First-principles data

Compound  Symmetry  Theory  Average volume per atom [Å³ per atom]
EuAlH5  P212121  r2SCAN meta-GGA  10
PdSrF<sub>4</sub>  Fddd, no. 70  r2SCAN meta-GGA  15
Cr<sub>2</sub>VSi<sub>6</sub>  C222, no. 21  r2SCAN meta-GGA  12
GdCoB4  Pbam  r2SCAN meta-GGA  10